We ran PBE on SrPbRu$_{2}$O$_{6}$ (#121) (remark: doubtful: it includes the strain energy of another functional's geometry) and found that its mixing energy relative to SrRuO$_{3}$ and PbRuO$_{3}$ in the I4/mcm structure is -0.134 meV/atom.